DFT results

Calculations on the Zn–F complex (Zn_In–F_O) in c-indium oxide (charge +1, spin 1/2, on the In site with 6 O at a mean 2.19 Å, about C1 symmetry, nucleus: In with 6 O at 2.12 to 2.38 Å, 2.38 Å from the atom with the most spin) with DD-PBE0 on HSE06 geometries yield a quadrupole coupling eQVzz/h of ¹¹⁵In of -117 MHz and a net spin on the atom (in its Voronoi cell) of -0.003 electrons.
With HSE06 hybrid DFT, we obtain for the vacancy–Hf complex (Vac_In–Hf_In) in InGaZnO₄ (IGZO) (P2/m) (Ga and Zn ordered in rows, charge -1, spin 1/2, on the In site with 6 O at a mean 2.19 Å and the In site with 6 O at a mean 2.19 Å, about C1 symmetry, nucleus: In with 6 O at 2.11 to 2.26 Å, 3.99 Å from the atom with the most spin) (remark: the sign means little, as η is near 1) a quadrupole coupling eQVzz/h of ¹¹⁵In of -132 MHz and a field-gradient asymmetry η of 0.96.
Calculations on the Li–In complex (Liᵢ–In_Hf) in monoclinic hafnium oxide (P2₁/c) (charge -1, spin 1/2, about C1 symmetry, nucleus: In with 7 O at 2.14 to 2.42 Å and 1 Li at 2.42 Å, part of the defect, 4.95 Å from the atom with the most spin) with HSE06 hybrid DFT (remark: this charge is never the stable one) yield a quadrupole coupling eQVzz/h of ¹¹⁵In of 87.9 MHz, a field-gradient asymmetry η of 0.82 and a net spin on the atom (in its Voronoi cell) of 0.000 electrons.
Calculations on the Li–In complex (Li_Ga–In_Ga) in monoclinic gallium oxide (charge -1, spin 1/2, on the Ga site with 4 O at a mean 1.84 Å and the Ga site with 6 O at a mean 2.00 Å, about C1 symmetry, nucleus: In with 6 O at 2.06 to 2.21 Å, part of the defect, 2.17 Å from the atom with the most spin) with HSE06 hybrid DFT yield a quadrupole coupling eQVzz/h of ¹¹⁵In of 166 MHz, a field-gradient asymmetry η of 0.07, a net spin on the atom (in its Voronoi cell) of -0.004 electrons, a net s spin on the atom (in its PAW sphere) of -0.004 electrons, a net p spin on the atom (in its PAW sphere) of -0.006 electrons and a net d spin on the atom (in its PAW sphere) of 0.001 electrons.